Calculated properties

We ran r2SCAN+rVV10 on S4O11 in No. 1 and found that its density is 2.54 g/cm³, its energy above competing phases is 23 meV/atom and its cohesive energy is 4.03 eV/atom. When LiGe2S in P-3m1 is calculated with HSE06, the calculated band gap is 0.73 eV. We ran Boltzmann equation in PET-MAD, on a structure that the potential relaxed and DFT didn't on yttrium orthovanadate in No. 141 (temperature: 300, grain: 20) and found that its share of the lattice thermal conductivity that is tunnelling between modes at 300 K by the Boltzmann equation in a learned potential is 5 %, its share of the heat-carrying phonons' scattering that is by four-phonon collisions at 300 K by the Boltzmann equation in a learned potential is 9 %, its free path beyond which half of the heat is carried at 300 K by the Boltzmann equation in a learned potential is 23.9 nm and its mean lattice thermal conductivity in grains of 20 nm at 300 K by the Boltzmann equation in a learned potential is 4.49 W/(m K). When SrPd2P2 in No. 139 is calculated with r²SCAN, the share of sunlight that a flat surface absorbs is 51 %, the plasmonic quality −ε1/ε2 at 532 nm is 0.02, the reflectance at 532 nm is 38 %, the transmittance of daylight through a film 10 nm thick is 41 %, the contrast of the reflectance between polarisations at 532 nm is 35 points and the ratio of the second-greatest to the greatest of the three principal plasma energies is 0.74. When In2O2(CN2) in No. 164 is calculated with r²SCAN, the formation energy is -0.83 eV/atom. When LuZn3AuSe5 in No. 156 is calculated with r2SCAN+rVV10, the formation energy is -0.95 eV/atom. We ran vdW-DF3-opt2 on MgGaCl3 in No. 148 and found that its volume is 25.4 Å³/atom. We ran r2SCAN+rVV10 on K2PdPt2Se4 in No. 69 and found that its electron effective mass is 0.66 m_e. We ran HSE06 with spin-orbit coupling on Bi2CdZrO6 in No. 146 and found that its excess of the least direct gap over the band gap with spin-orbit coupling in HSE06 is 0.14 eV and its valley splitting of the valence edge in HSE06 is 21 meV. We ran r2SCAN with independent particles and HSE06's gap, at long wavelengths on tritin octafluoride in No. 12 and found that its long-wave birefringence by independent particles is 0.040 and its long-wave refractive index by independent particles is 1.67. We ran r²SCAN on LaAlSn2 in No. 63 and found that its volume is 26.1 Å³/atom. We ran r2SCAN, from the optical spectrum on Na6Li2Hg in No. 139 and found that its plasma energy of the free electrons is 5.11 eV.